We ran rigid-ion Morse (force field) on SrMgTi2O6 (Fm-3m, #225) and found that its isotropic shear modulus μ (Hill approximation) is 99.83 GPa, its VRH-averaged elastic modulus E is 250.6 GPa, its single-crystal elastic constant C11 is 271.8 GPa, its single-crystal elastic constant C12 is 119.9 GPa, its single-crystal elastic constant C44 is 119.9 GPa and its Poisson's ratio (Voigt–Reuss–Hill average) is 0.255.

When Mn3Fe8Co (R32) is calculated with PET-OMat-S (machine-learned potential), the isotropic shear modulus μ (Hill approximation) is 124.8 GPa, the VRH-averaged elastic modulus E is 302.5 GPa, the single-crystal elastic constant C11 is 356.2 GPa, the single-crystal elastic constant C12 is 101.4 GPa, the single-crystal elastic constant C13 is 72.71 GPa and the single-crystal elastic constant C33 is 371.4 GPa.

We ran PET-OMat-S (machine-learned potential) on ordered Zr0.75Hf0.25 (Pm-3m, #221) and found that its isotropic shear modulus μ (Hill approximation) is 32.02 GPa, its VRH-averaged elastic modulus E is 85.46 GPa, its single-crystal elastic constant C11 is 113.0 GPa, its single-crystal elastic constant C12 is 72.48 GPa, its single-crystal elastic constant C44 is 43.56 GPa and its Poisson's ratio (Voigt–Reuss–Hill average) is 0.334.

We ran PET-MAD-S 1.6 (machine-learned potential) on PdCuSn8 (C222, #21) and found that its isotropic shear modulus μ (Hill approximation) is 14.77 GPa and its VRH-averaged elastic modulus E is 40.63 GPa.

When ordered Cd0.75Zn0.25Se0.5Te0.5 (P3m1, #156) is calculated with DFT-PBEsol, the isotropic shear modulus μ (Hill approximation) is 13.04 GPa, the VRH-averaged elastic modulus E is 35.85 GPa, the single-crystal elastic constant C11 is 63.66 GPa, the single-crystal elastic constant C12 is 39.64 GPa, the single-crystal elastic constant C13 is 35.65 GPa and the single-crystal elastic constant C33 is 82.14 GPa.

When ordered HgSe0.25Te0.75 (R-3m, #166) is calculated with PET-OMAD-S (machine-learned potential), the isotropic shear modulus μ (Hill approximation) is 18.14 GPa, the VRH-averaged elastic modulus E is 49.38 GPa, the single-crystal elastic constant C11 is 82.67 GPa, the single-crystal elastic constant C12 is 46.42 GPa, the single-crystal elastic constant C13 is 50.41 GPa and the single-crystal elastic constant C33 is 73.71 GPa.

When Zr2Nb2WC5 (R-3m, #166) is calculated with PET-OMat-S (machine-learned potential), the isotropic shear modulus μ (Hill approximation) is 162.6 GPa, the VRH-averaged elastic modulus E is 404.5 GPa, the single-crystal elastic constant C11 is 468.0 GPa, the single-crystal elastic constant C12 is 150.5 GPa, the single-crystal elastic constant C13 is 170.7 GPa and the single-crystal elastic constant C33 is 448.2 GPa.

When ordered Ba0.5Sr0.5Hf0.5Ti0.5O3 (P4_2/mmc, #131) is calculated with DFT-PBEsol, the isotropic shear modulus μ (Hill approximation) is 109.7 GPa, the VRH-averaged elastic modulus E is 272.5 GPa, the single-crystal elastic constant C11 is 321.3 GPa, the single-crystal elastic constant C12 is 116.8 GPa and the single-crystal elastic constant C13 is 91.67 GPa.

We ran DFT-PBEsol on Sn3S2Se (P-3m1) (on the lattice of Cd3S2Se) and found that its isotropic shear modulus μ (Hill approximation) is 27.53 GPa, its VRH-averaged elastic modulus E is 76.53 GPa, its single-crystal elastic constant C11 is 160.4 GPa, its single-crystal elastic constant C12 is 72.52 GPa, its single-crystal elastic constant C13 is 114.7 GPa and its single-crystal elastic constant C33 is 117.8 GPa.

When Ga6P5As (C222, #21) is calculated with GFN1-xTB (tight binding), the isotropic shear modulus μ (Hill approximation) is 36.46 GPa and the VRH-averaged elastic modulus E is 92.63 GPa.

We ran DFT-PBE on RuGe (Pm-3m) and found that its isotropic shear modulus μ (Hill approximation) is 71.83 GPa, its VRH-averaged elastic modulus E is 193.6 GPa, its single-crystal elastic constant C11 is 394.0 GPa, its single-crystal elastic constant C12 is 121.2 GPa, its single-crystal elastic constant C44 is 45.36 GPa and its Poisson's ratio (Voigt–Reuss–Hill average) is 0.348.

We ran vdW-DF-cx on t-ZrO2 and found that its isotropic shear modulus μ (Hill approximation) is 83.85 GPa, its VRH-averaged elastic modulus E is 221.0 GPa, its single-crystal elastic constant C11 is 372.1 GPa, its single-crystal elastic constant C12 is 223.9 GPa and its single-crystal elastic constant C13 is 77.46 GPa. As measured, ZrO2 (P42/nmc) has a Young's modulus of 200 GPa (tetragonal (Y-TZP), ceramic, yttria-stabilised). As measured, ZrO2 (monoclinic, P21/c) has a shear modulus of 96.5 GPa.